First-principles data

[r²SCAN on HSE06 geometries] 4H-silicon carbide, Ti–O complex (Ti(Si)–O(i)), 4H polytype, charge -1, spin 1/2, on the quasi-cubic site of Si, about Cs symmetry, nucleus: Si with 4 C at 1.84 to 1.91 Å, 2.97 Å from the atom with the most spin, mean of 2 alike (remark: this charge is never the stable one; sensitive to the k-mesh; rough, as it's sensitive to the k-mesh; the isotropic part lacks core polarization): ²⁹Si isotropic hyperfine coupling constant = -6.90 MHz, silicon-29 dipolar hyperfine coupling constant (A∥ − A_iso)/2 = -2.09 MHz
[DD-PBE0 on HSE06 geometries] diamond cubic Si [Fd-3m], Sn on Si's site next to interstitial Cu, charge 0, spin 1/2, about C2v symmetry, nucleus: Si with 4 Si at 2.36 Å, 4.71 Å from the atom with the most spin, mean of 2 alike (remark: probably depends on the cell's size; the isotropic part lacks core polarization): ²⁹Si isotropic hyperfine coupling constant = -28.1 MHz, silicon-29 dipolar hyperfine coupling constant (A∥ − A_iso)/2 = -0.33 MHz
[PBEsol on HSE06 geometries] α-quartz silica [P3_221], Al–Zr complex (AlSi–ZrSi), charge 0, spin 1/2, about C1 symmetry, nucleus: Si with 4 O at 1.60 to 1.62 Å, 5.45 Å from the atom with the most spin (remark: HSE06, which gave the structure, may spread the hole too far; the isotropic part lacks core polarization): ²⁹Si isotropic hyperfine coupling constant = 1.20 MHz, silicon-29 dipolar hyperfine coupling constant (A∥ − A_iso)/2 = -0.31 MHz